Computed values

the yttrium hafnium carbide YHf₄C₅ (I4/m, #87) was studied in r2SCAN meta-GGA, where its V/N equals 13.1 Å³ per atom.
Within HSE06 hybrid DFT, PtF4 (Cmce) is found to have a calculated bandgap energy of 1.94 eV.